First-principles data

1. TaW₂Ti₄Nb₂ (C2/m, No. 12): DFT (PBEsol) density of states N(E) averaged over approximately E_F ± 0.2 eV 1.382 states/eV per atom, G_VRH 56.50 GPa, Hill-averaged Young's modulus 152.8 GPa, Hill-averaged Poisson ratio 0.352, speed of sound (longitudinal, polycrystalline) 4.888 km s⁻¹, shear sound speed (polycrystalline) 2.335 km s⁻¹